Crystal; Case; Functional; QTAIM charge of the reacting O atom in the transition state [e]
bare monoclinic WO3(001); etch step HF(g) → F (on 1 W) + H (on 1 O) (HF splitting its H-F bond, starting over W and O), 1.08 nm² cell; r2SCAN+rVV10; -1.01